{"formula": "ordered In₀.₂₅Ga₀.₅Al₀.₂₅Sb", "sg": "Amm2", "case": "neutral Al_Ga, 32-atom simulation cell", "xc": "DSH+SOC", "computed largest gap near EF [eV]": 0.675, "computed energy separation between the highest filled and lowest empty states [eV]": 0.675}
{"formula": "yttrium oxytelluride", "sg": "I4/mmm", "case": "neutral Hᵢ, 25-atom simulation cell", "xc": "HSE06", "computed largest gap near EF [eV]": 2.209, "computed energy separation between the highest filled and lowest empty states [eV]": 0.000}
{"formula": "YGaO₃", "sg": "C2/c", "xc": "BLYP", "computed largest gap near EF [eV]": 3.450, "computed energy separation between the highest filled and lowest empty states [eV]": 3.450}
{"formula": "ordered Sn₀.₂₅Si₀.₂₅Ge₀.₅", "sg": "Amm2", "xc": "HSE12", "computed largest gap near EF [eV]": 0.719, "computed energy separation between the highest filled and lowest empty states [eV]": 0.719}
{"formula": "GeBi4STe6", "sg": "P-3m1", "case": "Br substituting for Te (site 3 of 3), 1 in 18", "xc": "optPBE-vdW", "computed largest gap near EF [eV]": 0.457, "computed energy separation between the highest filled and lowest empty states [eV]": 0.000}
{"formula": "BaLaNO", "sg": "R3m", "case": "Gd_La, 1/7 substitution", "xc": "r2SCAN", "computed largest gap near EF [eV]": 1.233, "computed energy separation between the highest filled and lowest empty states [eV]": 1.233}
{"formula": "Ga₆PAs₅", "sg": "Pmm2", "case": "In_Ga (site 1 of 4), 1/24 substitution", "xc": "HSE06", "computed largest gap near EF [eV]": 1.491, "computed energy separation between the highest filled and lowest empty states [eV]": 1.491}
{"formula": "ScAgSe₂", "sg": "P4̄2₁m", "case": "S_Se, 1/16 substitution", "xc": "HSE06", "computed largest gap near EF [eV]": 1.390, "computed energy separation between the highest filled and lowest empty states [eV]": 1.390}